Crystal	Symmetry	Case	Functional	Remark	net spin moment [μB/atom]	observed
rhombohedral F6 Fe1 Sn1	R-3, No. 148	-	LDA+U	-	0.51	-
orthorhombic Ni5 Pt1	Cmmm, No. 65	-	LDA	-	0.55	-
La2NiO2	I4/mmm	-	PBEsol	doubtful: the cell's symmetry or starting geometry may have kept it from a lower structure	0.10	-
L12 FePd3	-	pressure: 2.5 GPa	HSE06	-	1.16	FePd3 (Cu3Au type, Pm-3m) at ambient pressure: saturation moment per atom = 1 μB (approximate value)